Computed values

According to DFT (PBE), a sheet of Mg2SnBr6 (-1.5% biaxial strain in its plane) has a strain energy of 2.518 meV atom⁻¹ and an average in-plane stress (tensile positive) of -0.552 N/m. According to DFT (r2SCAN), MgZn2-type ScOs$_{2}$ (+0.5% uniaxial strain along [1-100]) (remark: doubtful: the k-mesh, or the interpolation on it, may be too coarse) has a strain energy of 0.300 meV atom⁻¹ and a tension-positive uniaxial stress of 0.918 GPa. At the DFT (PBEsol) level, Al8As7Sb (space group Pm) (+2% biaxial strain in the (001) plane) shows a strain energy of 6.759 meV atom⁻¹ and an avg. in-plane stress (+ = tension) of 2.280 GPa. According to MACE-MPA-0 (machine-learned potential), InGaSTe (space group Pm) (+2.4% biaxial strain in the (001) plane) has a strain energy of 2.600 meV atom⁻¹ and an avg. in-plane stress (+ = tension) of 0.794 GPa. According to EAM (force field), TaWCo$_{6}$ (space group P$\bar{6}$m2, No. 187) (+2.4% uniaxial strain along [11-20]) has a strain energy of -5.212 meV atom⁻¹ and a tension-positive uniaxial stress of -2.186 GPa. According to GFN1-xTB (tight binding), Si3Ge2C3 (space group Cmm2) (+1.5% biaxial strain in the (001) plane) has a strain energy of 4.304 meV atom⁻¹ and an avg. in-plane stress (+ = tension) of 3.201 GPa. At the PET-OMAD-S (machine-learned potential) level, Pt$_{3}$PdSi$_{4}$ (space group Pm, No. 6) (+0.75% uniaxial strain along [100]) shows a strain energy of 0.365 meV atom⁻¹ and a tension-positive uniaxial stress of 1.044 GPa. At the PET-OMat-S+D3(BJ) (machine-learned potential) level, HfSSe (space group P3m1, No. 156) (+3% biaxial strain in the (0001) plane) shows a strain energy of 18.59 meV atom⁻¹ and an avg. in-plane stress (+ = tension) of 4.155 GPa.